Computed values

Formula & Symmetry & Functional & Result \\
\hline
PrInO$_{3}$ perovskite & - & DFT-r2SCAN & praseodymium 5d occupation number per atom 1.2; occupied Pr 5d band centre relative to the VBM -2.20 eV; indium 5s occupation number per atom 0.5; occupied In 5s band centre relative to the VBM -4.78 eV; indium 5p occupation number per atom 0.7; occupied In 5p band centre relative to the VBM -2.75 eV \\
ThAgPO & P4/nmm, no. 129 & DFT-r2SCAN & phosphorus 3p occupation number per atom 4.0; occupied P 3p band centre relative to the VBM -2.91 eV; oxygen 2p occupation number per atom 4.7; occupied O 2p band centre relative to the VBM -5.35 eV \\
CoNi$_{7}$ & P$\bar{6}$m2, no. 187 & DFT-r2SCAN & cobalt 3d occupation number per atom 7.7; band center ε_3d − E$_{F}$ of occupied Co states -3.11 eV; nickel 3d occupation number per atom 8.8; band center ε_3d − E$_{F}$ of occupied Ni states -2.41 eV \\
SrZn$_{2}$In$_{2}$ & I4/mmm, no. 139 & DFT-r2SCAN & zinc 3d occupation number per atom 10; band center ε_3d − E$_{F}$ of occupied Zn states -7.45 eV; indium 5s occupation number per atom 1.4; band center ε_5s − E$_{F}$ of occupied In states -5.45 eV; indium 5p occupation number per atom 2.8; band center ε_5p − E$_{F}$ of occupied In states -2.69 eV \\